DFT results

HSE06 predicts that the (Sn_Zn–v_Zn) defect complex in zincite (zinc(II) oxide) (charge +1, spin 1/2, about C1 symmetry, nucleus: Zn with 4 O at 1.93 to 2.01 Å, 2.01 Å from the atom with the most spin) (remark: the isotropic part lacks core polarization) has a ⁶⁷Zn isotropic hyperfine interaction A_iso of -17.1 MHz and a ⁶⁷Zn anisotropic hyperfine constant b (A∥ = a + 2b) of 2.09 MHz.